Crystal, Case, Theory, Remark, Result
Pca21-phase ZrO2 with germanium on 3.12% of its cation sites and charge-uncompensated vacancies on 3.12% of its O sites, "stress-free, one quasi-random Zr31GeO62 cell, uniform polarization reversal with the polar and spacer layers swapping roles", GGA-PBEsol, not checked against measurements, "switching barrier Eb 32.0 meV per formula unit; reaction energy of polarization switching, E_final − E_initial, without dopant rearrangement -0.2 meV per formula unit; c-axis spontaneous polarization, half the polarization change on switching 50.5 μC/cm2"
"Ta/N co-substituted polar orthorhombic ZrO2, Ta at 3.12% of the cation sublattice and N at 1.56% of the anion sublattice", "stress-free, one quasi-random Zr31TaO63N cell, uniform polarization reversal with the polar and spacer layers swapping roles", r2SCAN+rVV10, not checked against measurements; the band's highest image may be no saddle; another path to the same state is lower, switching barrier Eb 102.6 meV per formula unit
polar Pca2₁ phase of HfO2 with 3.12 cat.% Mg and compensating vacancies on 1.56% of O sites, "(111) film at -1% biaxial strain, one quasi-random Hf31MgO63 cell, uniform polarization reversal with the polar and spacer layers swapping roles", GGA-PBEsol, not checked against measurements; another path to the same state is lower, switching barrier Eb 77.6 meV per formula unit
Te-alloyed polar Pca2₁ ZrO2 with Te on 6.25% of cation sites, "stress-free, one quasi-random Zr30Te2O64 cell, lowest unconstrained path found for polarization reversal in 32 formula units", GGA-PBEsol, not checked against measurements, switching barrier Eb 48.9 meV per formula unit
polar orthorhombic (Pca21) ZrO2 with B on 6.25% of the cation sites and compensating vacancies on 1.56% of the O sites, "stress-free, one quasi-random Zr30B2O63 cell, uniform polarization reversal with oxygen crossing the cation planes, through Pbcm", HSE06 on r2SCAN+rVV10 geometries, not checked against measurements, switching barrier Eb 132.7 meV per formula unit
Sc-doped wurtzite AlN with Sc on 27.1% of cation sites, "(0001) film at 0% biaxial strain, one quasi-random Al35Sc13N48 cell, uniform polarization reversal through the layered hexagonal structure", HSE06 on r2SCAN+rVV10 geometries, not checked against measurements, switching barrier Eb 271.6 meV per formula unit
polar Pca2₁ phase of HfO2 with 6.25 cat.% B and compensating vacancies on 1.56% of O sites, "stress-free, one quasi-random Hf30B2O63 cell, uniform polarization reversal with oxygen crossing the cation planes, through Pbcm", GGA-PBEsol, not checked against measurements, "switching barrier Eb 216.8 meV per formula unit; reaction energy of polarization switching, E_final − E_initial, without dopant rearrangement 18.5 meV per formula unit; c-axis spontaneous polarization, half the polarization change on switching 72.6 μC/cm2"
polar Pca2₁ phase of Hf0.5Zr0.5O2 with 6.25 cat.% Gd and compensating vacancies on 1.56% of O sites, "(111) film at 0% biaxial strain, one quasi-random Hf15Zr15Gd2O63 cell, uniform polarization reversal through the tetragonal structure", DFT-LDA, not checked against measurements, "switching barrier Eb 44.7 meV per formula unit; reaction energy of polarization switching, E_final − E_initial, without dopant rearrangement 19.6 meV per formula unit; c-axis spontaneous polarization, half the polarization change on switching 51.1 μC/cm2"
"polar orthorhombic (Pca21) HfO2 with Ce on 6.25% of the cation sites, with the dopants filling adjacent cation planes in turn, normal to the polar phase's b axis", "stress-free, Hf30Ce2O64 cell, uniform polarization reversal through the tetragonal structure", GGA-PBEsol, not checked against measurements, "switching barrier Eb 67.4 meV per formula unit; reaction energy of polarization switching, E_final − E_initial, without dopant rearrangement -0.1 meV per formula unit; c-axis spontaneous polarization, half the polarization change on switching 52.0 μC/cm2"
Ga-doped wurtzite Al0.67Sc0.33N with Ga on 25% of cation sites, "stress-free, one quasi-random Al20Sc16Ga12N48 cell, lowest unconstrained path found for polarization reversal in 48 formula units", r2SCAN meta-GGA, not checked against measurements, switching barrier Eb 68.0 meV per formula unit
polar Pca2₁ phase of Hf0.5Zr0.5O2 with 6.25 cat.% Sc and compensating vacancies on 1.56% of O sites, "(111) film at +2% biaxial strain, one quasi-random Hf15Zr15Sc2O63 cell, lowest unconstrained path found for polarization reversal in 32 formula units", GGA-PBEsol, not checked against measurements; the path passes a structure below both polar states, switching barrier Eb 16.8 meV per formula unit
Gd-doped wurtzite AlN with Gd on 8.33% of cation sites, "(0001) film at +3% biaxial strain, one quasi-random Al44Gd4N48 cell, lowest unconstrained path found for polarization reversal in 48 formula units", r2SCAN+rVV10, not checked against measurements, switching barrier Eb 62.0 meV per formula unit
polar orthorhombic (Pca21) HfO2 with Al on 6.25% of the cation sites and compensating vacancies on 1.56% of the O sites, "(001) film at +2% biaxial strain, one quasi-random Hf30Al2O63 cell, uniform polarization reversal with oxygen crossing the cation planes, through Pbcm", HSE06 on r2SCAN+rVV10 geometries, not checked against measurements, switching barrier Eb 213.5 meV per formula unit
"Pca2_1 HfO2:(La,Al) with 6.25% La and 6.25% Al on the cation sublattice and 3.12% charge-compensating V_O on the O sublattice", "stress-free, one quasi-random Hf28La2Al2O62 cell, uniform polarization reversal with the polar and spacer layers swapping roles", DFT-LDA, not checked against measurements; the polar phase is strongly distorted; includes an atom's hop to another site, "switching barrier Eb 26.4 meV per formula unit; reaction energy of polarization switching, E_final − E_initial, without dopant rearrangement 9.4 meV per formula unit; c-axis spontaneous polarization, half the polarization change on switching 44.7 μC/cm2"
B-doped wurtzite Al0.67Sc0.33N with B on 2.08% of cation sites, "stress-free, one quasi-random Al31Sc16BN48 cell, lowest unconstrained path found for polarization reversal in 48 formula units", r2SCAN meta-GGA, not checked against measurements, switching barrier Eb 53.4 meV per formula unit
polar Pca2₁ phase of ZrO2 with 6.25 cat.% Sc and compensating vacancies on 1.56% of O sites, "(001) film at 0% biaxial strain, one quasi-random Zr30Sc2O63 cell, uniform polarization reversal with the polar and spacer layers swapping roles", DFT-LDA, not checked against measurements, "switching barrier Eb 33.4 meV per formula unit; reaction energy of polarization switching, E_final − E_initial, without dopant rearrangement 13.9 meV per formula unit; c-axis spontaneous polarization, half the polarization change on switching 51.6 μC/cm2"